Computed values

crystal & symmetry & system & theory & result & expt. \\
\hline
Sr$_7$Fe$_2$Se$_{10}$ & C2/m, monoclinic & - & r2SCAN & theoretical density 4.54 g/cm3; cohesion energy 4.27 eV/atom & - \\
MnBr$_2$·2H$_2$O & C2/m, monoclinic & - & r2SCAN+rVV10 & theoretical density 3.25 g/cm3; decomposition energy (negative if stable) 0 meV/atom; cohesion energy 3.52 eV/atom & density 3.102 g/cm³ (single crystal, 298 K, X-ray density, X-ray Weissenberg) \\
ThNi2 & Cmmm & - & PBE & theoretical density 10.49 g/cm3; cohesion energy 5.70 eV/atom; density of states at the Fermi level 1.12 per eV per atom & - \\
ScTaN$_2$ & P6$_3$/mmc, hexagonal & - & r2SCAN & theoretical density 9.83 g/cm3; cohesion energy 7.26 eV/atom; density of states at the Fermi level 0.007 per eV per atom & - \\
B$_3$O$_4$F & P2$_1$, monoclinic & - & r2SCAN & theoretical density 3.12 g/cm3; cohesion energy 6.45 eV/atom & - \\
Cs$_2$TlGaF$_6$ & Fm$\bar{3}$m, cubic & - & r2SCAN & theoretical density 5.65 g/cm3; decomposition energy (negative if stable) -20 meV/atom; cohesion energy 4.00 eV/atom & - \\
V$_4$CNH$_2$ & P2/c, monoclinic & - & r2SCAN & theoretical density 5.92 g/cm3; decomposition energy (negative if stable) 16 meV/atom; cohesion energy 5.14 eV/atom; density of states at the Fermi level 0.41 per eV per atom & - \\
Ba2Mn3Sb2O2 & I4/mmm & - & r2SCAN & theoretical density 6.02 g/cm3; decomposition energy (negative if stable) 6 meV/atom; cohesion energy 4.22 eV/atom; density of states at the Fermi level 0.16 per eV per atom & - \\
yttrium oxytungstate (Y$_2$WO$_6$) & P2$_1$, monoclinic & - & PBE & theoretical density 6.22 g/cm3; decomposition energy (negative if stable) 15 meV/atom; cohesion energy 6.98 eV/atom & Y2WO6 (P21/m): density 6630 kg/m³ \\
Er$_2$NiSb$_2$ & R3m, rhombohedral & - & r2SCAN & theoretical density 8.79 g/cm3; decomposition energy (negative if stable) 30 meV/atom; density of states at the Fermi level 0.13 per eV per atom & - \\
NaNi$_2$SbO$_6$ & R3, rhombohedral & - & r2SCAN+U & theoretical density 5.62 g/cm3; decomposition energy (negative if stable) 100 meV/atom & - \\
copper chromium disulfide (CuCrS$_2$) & R3m, rhombohedral & - & PBE & theoretical density 4.59 g/cm3; decomposition energy (negative if stable) 35 meV/atom; cohesion energy 3.97 eV/atom & - \\
Ba$_4$PbBr$_{10}$ & Immm, orthorhombic & - & r2SCAN+rVV10 & theoretical density 4.72 g/cm3; decomposition energy (negative if stable) 32 meV/atom; cohesion energy 4.01 eV/atom & - \\
Ta$_4$BP & I422, tetragonal & - & r2SCAN & theoretical density 14.60 g/cm3; decomposition energy (negative if stable) 119 meV/atom; cohesion energy 7.55 eV/atom; density of states at the Fermi level 0.42 per eV per atom & - \\
potassium cyanide (KCN) & R3m, rhombohedral & - & r2SCAN & theoretical density 1.87 g/cm3; decomposition energy (negative if stable) 150 meV/atom; cohesion energy 4.77 eV/atom & KCN (cubic, Fm-3m): density 1.52 g/cm³ \\
T′-Nd2CuO4 & I4/mmm & - & r2SCAN+rVV10 & theoretical density 7.30 g/cm3; decomposition energy (negative if stable) -19 meV/atom & density 7.3 g/cm³ (tetragonal) \\
NaCaAlF$_6$ & P321, trigonal & - & r2SCAN & theoretical density 2.92 g/cm3; decomposition energy (negative if stable) -1 meV/atom; cohesion energy 5.16 eV/atom & - \\
MnHf$_2$Te$_2$ & I4/mmm, tetragonal & without spin polarization & r2SCAN+rVV10 & theoretical density 9.93 g/cm3; cohesion energy 4.76 eV/atom; density of states at the Fermi level 0.394 per eV per atom & - \\
Cs₂PtCl₆ & #225 & - & PBE & theoretical density 3.77 g/cm3; decomposition energy (negative if stable) -166 meV/atom; cohesion energy 3.04 eV/atom & density 4.197 g/cm³ \\
thallium monofluoride (TlF) & I$\bar{4}$3m, cubic & - & PBE & theoretical density 8.92 g/cm3; decomposition energy (negative if stable) 101 meV/atom; cohesion energy 3.22 eV/atom & TlF (Pbcm): density 8.23 g/cm³ (277 K), cohesive energy 582 kJ/mol (heats of formation) \\
ThTeSe & P2$_1$3, cubic & - & r2SCAN & theoretical density 7.17 g/cm3; decomposition energy (negative if stable) 136 meV/atom; cohesion energy 5.25 eV/atom & - \\
TiRuOsGe & F$\bar{4}$3m, cubic & - & r2SCAN & theoretical density 12.27 g/cm3; decomposition energy (negative if stable) -3 meV/atom; cohesion energy 6.35 eV/atom & - \\
Eu(OH)2 & P-3m1 & - & r2SCAN+rVV10 & theoretical density 5.08 g/cm3; decomposition energy (negative if stable) 36 meV/atom; cohesion energy 4.49 eV/atom; density of states at the Fermi level 0.29 per eV per atom & - \\
half-Heusler ScPtSb & - & - & r2SCAN & theoretical density 9.38 g/cm3; decomposition energy (negative if stable) -265 meV/atom; cohesion energy 5.39 eV/atom & - \\